{"compound": "NiPt₃Cu₂", "space_group": "P4/mmm, No. 123", "method": "r2SCAN", "Ni 3d orbital occupancy per atom": 8.7, "occupied Ni 3d band center relative to the Fermi level [eV]": -2.30, "Pt 5d orbital occupancy per atom": 9.1, "occupied Pt 5d band center relative to the Fermi level [eV]": -3.29, "Cu 3d orbital occupancy per atom": 9.7, "occupied Cu 3d band center relative to the Fermi level [eV]": -2.42}
{"compound": "La6Sb2PTe3", "space_group": "C2/m", "method": "r2SCAN+rVV10", "La 5d orbital occupancy per atom": 2.1, "La 4f orbital occupancy per atom": 0.2, "occupied La 4f band center relative to the Fermi level [eV]": -2.13, "Sb 5s orbital occupancy per atom": 1.5, "occupied Sb 5s band center relative to the Fermi level [eV]": -9.22, "Sb 5p orbital occupancy per atom": 3.7}
{"compound": "YPd2In2", "space_group": "P4/nmm", "method": "r2SCAN", "In 5p orbital occupancy per atom": 2.2, "occupied In 5p band center relative to the Fermi level [eV]": -2.86}
{"compound": "GdCoSi₂", "space_group": "Cmcm, No. 63", "method": "r2SCAN", "Si 3p orbital occupancy per atom": 2.8, "occupied Si 3p band center relative to the Fermi level [eV]": -3.48}
{"compound": "Pd₅CdP", "space_group": "P4/mmm, No. 123", "method": "r2SCAN", "Pd 4d orbital occupancy per atom": 9.3, "occupied Pd 4d band center relative to the Fermi level [eV]": -2.73, "Cd 4d orbital occupancy per atom": 10, "occupied Cd 4d band center relative to the Fermi level [eV]": -8.52, "P 3p orbital occupancy per atom": 3.4, "occupied P 3p band center relative to the Fermi level [eV]": -5.20}
{"compound": "Li₄Ni₃Co₃Sn₂O₁₆", "space_group": "Cm, No. 8", "method": "r2SCAN+U", "Sn 5p orbital occupancy per atom": 0.9, "Sn 5p-band center vs. VBM (occupied states) [eV]": -4.64, "O 2p orbital occupancy per atom": 5.0, "O 2p-band center vs. VBM (occupied states) [eV]": -3.32}
{"compound": "Au₆Zn₁₂Sn", "space_group": "R3̄m, No. 166", "method": "r2SCAN", "Sn 5p orbital occupancy per atom": 3.2, "occupied Sn 5p band center relative to the Fermi level [eV]": -3.00}
{"compound": "Yb2SI2", "space_group": "R-3m", "method": "r2SCAN+rVV10", "Yb 5d orbital occupancy per atom": 1.6, "Yb 4f orbital occupancy per atom": 13.9, "Yb 4f-band center vs. VBM (occupied states) [eV]": -0.17, "S 3p orbital occupancy per atom": 4.6, "S 3p-band center vs. VBM (occupied states) [eV]": -4.77, "I 5p orbital occupancy per atom": 5.2}